Computed values

Rb<sub>3</sub>Bi<sub>3</sub>Te<sub>2</sub>SSe<sub>3</sub> (Cm) by PET-OMat-S (machine-learned potential) → energy of formation -0.70 eV per atom
Ga<sub>3</sub>AlSb<sub>3</sub>As (Pm) by DFT-LDA → energy of formation -0.15 eV per atom